Computed values

orthorhombic Ho₃Mn₄Au₄ (Fmm2); GGA-PBE (remark: 4f levels left out); calculated gap between filled and empty bands at the mesh's k-points, which can be wider than the band gap (0 if under 0.1 eV): 0.00 eV
cubic Mg₂Fe₂OF₆ (Fd3̄m); r²SCAN; calculated gap between filled and empty bands at the mesh's k-points, which can be wider than the band gap (0 if under 0.1 eV): 1.05 eV